Simulation summary

Calculations on SrIrBN(100) surface [P4/nmm, no. 129] (film thickness 9.4 Å) with r²SCAN+SOC yield a work function φ of 3.6 eV.

Calculations on the (010) surface of Cu2AsSe2S [Cmc21] (11.0 Å film) with HSE06 yield a work function φ of 5.9 eV.

Calculations on ScAuSn(10-10) surface [P63mc, no. 186] (film thickness 15.7 Å) with HSE06 yield a work function φ of 4.6 eV.

With PBEsol, we obtain for WVO4(100) surface [Pmn21, no. 31] (film thickness 4.2 Å) (remark: doubtful) a work function φ of 5.1 eV.